Task: estimate the r2SCAN+rVV10 result for Ba3SrBi3 in No. 161.
Answer: bulk modulus B_0 29 GPa

Task: estimate the r2SCAN+U result for Bi2FeAlO6 in No. 7.
Answer: bulk modulus B_0 113 GPa

Task: estimate the PBEsol result for Pd4Ag3Cd in I4/mmm.
Answer: bulk modulus B_0 152 GPa

Task: estimate the r2SCAN+D4 result for TiNb2 in No. 164.
Answer: bulk modulus B_0 155 GPa

Task: estimate the r2SCAN result for ReIrBe2 in Fm-3m.
Answer: bulk modulus B_0 220 GPa

Task: estimate the r2SCAN result for Rh3PbBiS2 in No. 166.
Answer: bulk modulus B_0 103 GPa

Task: estimate the r2SCAN+rVV10 result for Hg2Mo2As3PSe4 in Pm.
Answer: bulk modulus B_0 38 GPa

Q: What does r2SCAN give for CuAgP4 in P21/c?
A: The bulk modulus B_0 is 86 GPa.